DFT results

| crystal | case | method | remark | result |
|---|---|---|---|---|
| SiH3-GeH3 + OH⁻ + N(CH3)4⁺ in water, first intermediate of Si-Ge bond cleavage (cluster model of SiGe) | 3 further explicit waters, etchant at 1 mol/L, its parts already together, associative path; at this point: adduct | ωB97M-V/SMD//B3LYP-D4 | - | Wiberg bond index (WBI) for the Si-Ge bond to the departing group 0.55; IAO atomic charge at the Si centre 0.80 e; net atomic charge of the leaving Ge from IAO population analysis -0.16 e; WBI of the newly formed Si–O bond 0.50 |
| acetic acid adsorbed on amorphous Ta2O5 with 4.7 OH per nm² | coverage 0.79 per nm², intact | r²SCAN+rVV10 | one small patch, and a learned potential made the glass; the surface is metastable, as it has a lower form; at best metastable, as a reacted form is lower in r2SCAN+rVV10 | surface deformation energy 0.36 eV; adsorbate strain energy (distortion/interaction analysis) 0.12 eV; adsorbate-surface interaction energy E_int at the adsorbed geometry -1.78 eV; nonlocal vdW term of the adsorption energy -0.34 eV |